Simulation summary

H-covered Si(001)-2×1, reaction GeH3SiH3(g) + H* → SiH3* + GeH4(g) (exchange with a surface group; the molecule's Si atom gives one of its own H atoms to the leaving group, and takes the surface's) at a surface Si atom, 2.36 nm² cell
functional: r²SCAN+rVV10
length of the new Si-Si bond in the product: 2.33 Å
final length of the Si-H bond formed in the reaction: 1.49 angstrom

the reactant complex of the gas-phase protolysis RhCl3 + HBr → RhBrCl2 + HCl, singlet
functional: ωB97X-D3(BJ)
rhodium–chlorine distance for the bond that the reaction cleaves: 2.20 angstrom
bond order (Mayer) of the Rh–Cl bond broken on going from reactants to products: 1.01
hydrogen–bromine distance for the bond that the reaction cleaves: 1.43 angstrom
bond order (Mayer) of the H–Br bond broken on going from reactants to products: 0.93
Rh-Br internuclear distance for the bond formed in going from reactants to products: 2.59 angstrom
Rh-Br MBO (bond formed on reaction): 0.45